DFT results

[r2SCAN meta-GGA] Mo2SbSe2 (P21/m): Se 4p electron count per atom (filled states) = 4.2, occupied Se 4p band center relative to the Fermi level = -4.30 eV
[r2SCAN+U] BaCu(SO4)2 (P-1): O 2p electron count per atom (filled states) = 4.9, occupied O 2p band centre relative to the VBM = -2.98 eV
[r2SCAN+rVV10] ZrPaBr5 (P21/m): Pa 6d electron count per atom (filled states) = 2.3, occupied Pa 6d band center relative to the Fermi level = -3.88 eV, Pa 5f electron count per atom (filled states) = 1.9, occupied Pa 5f band center relative to the Fermi level = -1.20 eV, Zr 4d electron count per atom (filled states) = 2.8, occupied Zr 4d band center relative to the Fermi level = -3.42 eV
[r2SCAN+rVV10] C9H7IN2O (P-1): N 2p electron count per atom (filled states) = 3.6, occupied N 2p band centre relative to the VBM = -4.60 eV, I 5p electron count per atom (filled states) = 4.9, occupied I 5p band centre relative to the VBM = -1.63 eV